DFT results

r2SCAN+rVV10 run on HF on bare TiN(111) (Ti termination), coverage 1.08 per nm², intact (remark: the slab's magnetism is unchecked; the slab's magnetism is probably much exaggerated; at best metastable, as a reacted form is lower in r2SCAN+rVV10) finished: d_min(F_ads-Ti_surf) = 2.19 Å, largest change in d(F–H) from the free to the adsorbed molecule = 0.085 Å